DFT results

RbUBr4 in No. 15; HSE06; computed least direct gap 0.60 eV